Q: What does PBEsol+DMFT give for manganese replacing silicon (Mn$_{Si}$) (site 1 of 3) in SiGe (#186) (substituted fraction x = 1/18)?
A: The largest lasting moment of a d shell in the paramagnet is 4.207 μB and the largest instantaneous moment of a d shell is 4.321 μB.

Q: What does PBEsol+DMFT give for CrFe$_{2}$GaC (#123)?
A: The largest lasting moment of a d shell in the paramagnet is 1.293 μB and the largest instantaneous moment of a d shell is 2.349 μB.